Computed values

formula	case	theory	remark	Br 3d5/2 XPS peak position on a Fermi-referenced binding-energy scale calibrated with one measured line [eV]
bare RuAl(110)	Br atom (bonded to H, and to Ru of the surface) of intact adsorbed HBr, coverage 1.00 per nm²	r2SCAN ΔSCF on r2SCAN+rVV10 geometries	its lab check passed, but had no case like this; at best metastable, as a reacted form is lower	70.75